* HgZn4Te5 (Imm2): PET-OMAD-S (machine-learned potential) formation energy -0.34 eV/atom
* Ti4WNi3 (P4/mmm): r²SCAN formation energy -0.25 eV/atom
* NbRhSi (F-43m): HLE17 conduction-band effective mass 0.16 m₀
* Ti6P (P-31m): PET-OMAD-S (machine-learned potential) formation energy -0.24 eV/atom
* beryllium monoxide (F-43m): PET-OMat-S (machine-learned potential) average κ_L at 300 K 326.0 W/(m·K), orientation-averaged phonon thermal conductivity at 300 K for isotopically pure material 333.7 W/(m·K); vs experiment: BeO (P63mc): thermal conductivity 2.1 W/(cm K) (ceramic, 98% BeO)
* MnPd (P4/mmm): mBEEF mean density of states in a window of roughly ±0.4 eV centred on E_F 0.410 states/eV per atom, maximum local spin moment 4.237 Bohr magnetons; vs experiment: MnPd (CuAuI type, P4/mmm): ordered moment 4.4 μB (for Mn, 298 K, neutron diffraction)
* TiCrC2 (R3m), on the lattice of TiMoC2: r2SCAN+rVV10 theoretical bandgap 0.00 eV
* RbSbO2 (C2/c): HSE06 theoretical minimum direct band gap 3.229 eV
* SnSi4Ge3C2 (Imm2): r²SCAN mean atomic volume 17.3 Å^3/atom
* YCuTeS (Cm): PBEsol harmonic mean of the directional hole effective masses 0.249 m₀, shear modulus (VRH average) 30.58 GPa, polycrystalline Young's modulus (Hill) 80.05 GPa, frequency of the highest optical mode at Γ in the computed cell 296.6 cm-1, enthalpy of mixing ΔH_mix from the P3m1 end members YCuS2 and YCuTe2 36.10 meV per atom, Poisson's ratio from the Hill-averaged bulk and shear moduli 0.309
* Mg8Se5S3 (I4/mmm): r2SCAN+rVV10 enthalpy of mixing ΔH_mix from the Fm-3m end members MgS and MgSe 18.24 meV per atom
* InAl3AsP3 (Amm2): PBEsol formation energy -0.43 eV/atom